amorphous In-Ga-Zn oxide (In:Ga:Zn = 1:1:2), Zn atom (bonded to 3 O and 1 H; to 4 O without the defect; 1.68 Å from the defect) at an O vacancy holding two H (charge 0; as two H on metals; the missing O was bonded to 1 In, 1 Ga and 2 Zn; nearest metals In at 2.1 Å, Zn at 2.1 Å, Zn at 2.1 Å, Ga at 2.5 Å and Zn at 3.4 Å) / LAK on r2SCAN geometries (remark: such values missed their lab check; a learned potential made the glass) / ⁶⁷Zn quadrupole coupling constant (C_Q) 8.5 MHz
clean (-111) surface of monoclinic ZrO2, recoil ejection of O from the surface, kicked atom O, the highest in the slab, with 2 O-Zr bonds to the surface, launched at 25° to the outward surface normal, azimuth random among open directions, cell area 1.33 nm², 0 K / r2SCAN+rVV10 on r2SCAN geometries (remark: not checked against measurements) / unrelaxed binding energy of O (cost of removal as a neutral atom, all atoms fixed) 9.51 eV